niobium atom replacing molybdenum next to a missing selenium atom in a free-standing 2H-MoSe2 monolayer was studied in rev-vdW-DF2 (remark: a lower bound, as the guest's own compounds aren't counted; not checked against measurements), where its E_f (q = 0, Mo-rich, μ_Nb = μ(bcc Nb)) equals 1.31 eV and its E_f (q = 0, Se-rich, μ_Nb = μ(bcc Nb)) equals 0.38 eV.
O on N's site beside a vacancy of N in free-standing monolayer h-BN was studied in hybrid DFT (HSE06) (remark: depends on the cell's size; a lower bound, as the guest's own compounds aren't counted; not checked against measurements), where its formation energy at q = 0 under boron-rich conditions with O2 gas as the oxygen source equals 1.05 eV and its formation energy at q = 0 under nitrogen-rich conditions with O2 gas as the oxygen source equals 6.39 eV.
Within hybrid DFT (HSE06), substitutional defect Pd_Pt in an unsupported 1T-PtSe2 sheet one monolayer thick (remark: a hybrid suits the metal reservoir poorly; not checked against measurements) is found to have a formation energy when neutral (from fcc Pd and fcc Pt) of 0.63 eV.
Ta on Hf's site in free-standing monolayer 1T-HfSe2 was studied in r2SCAN+rVV10 (remark: a lower bound, as the guest's own compounds aren't counted; not checked against measurements), where its E_f (q = 0, Hf-rich, μ_Ta = μ(bcc Ta)) equals 2.40 eV and its E_f (q = 0, Se-rich, μ_Ta = μ(bcc Ta)) equals -2.00 eV.
Within hybrid DFT (HSE06), a vacancy of W beside O on Se's site in free-standing monolayer 2H-WSe2 (remark: not checked against measurements) is found to have a formation energy when neutral (from O2 gas, bcc W and solid Se) of 4.22 eV.
Within r2SCAN+rVV10, Co_W + H adatom pair in a suspended 2H-WS2 monolayer (remark: not checked against measurements) is found to have a formation energy when neutral (from hcp Co, H2 gas and bcc W) of 3.57 eV.
Within rev-vdW-DF2, substitutional defect Mn_Hf in an unsupported 1T-HfS2 sheet one monolayer thick (remark: not checked against measurements) is found to have a formation energy when neutral (from α-Mn and hcp Hf) of 3.65 eV.
an adatom of O on free-standing monolayer PdS2 (pentagonal) was studied in hybrid DFT (HSE06) (remark: a hybrid suits the metal reservoir poorly; not checked against measurements), where its neutral-state formation energy with gaseous O2 as the reference phase equals -0.83 eV.